First-principles data

formula; space group; method; remark; energy of mixing from CoRh2S4 and CoRh2Se4 in the Fd-3m structure [meV/atom]
Rh2CoSeS3; R-3m, rhombohedral; DFT (r2SCAN); doubtful: the cell and its end members may not have kept one structure; 9.727